Formula; Symmetry; Case; Functional; Remark; A_iso(⁶⁹Ga) [MHz]; ⁶⁹Ga anisotropic hyperfine parameter b (A∥ = a + 2b) [MHz]
wurtzite GaN; P63mc; Fe on Ga's site next to interstitial H, charge 0, spin 2, about Cs symmetry, nucleus: Ga with 4 N at 1.92 to 1.96 Å, 3.25 Å from the atom with the most spin, mean of 2 alike; PBEsol on HSE06 geometries; the isotropic part lacks core polarization; 21.0; 1.48
beta-Ga2O3; C2/m; chromium dopant on a gallium site, charge +2, spin 1/2, on the Ga site with 4 O at a mean 1.84 Å, about Cs symmetry, nucleus: Ga with 4 O at 1.82 to 1.92 Å, 3.06 Å from the atom with the most spin, mean of 2 alike; r2SCAN on HSE06 geometries; "the isotropic part lacks core polarization; in a test radical the isotropic part was over 25% off the all-electron value"; 53.9; 3.69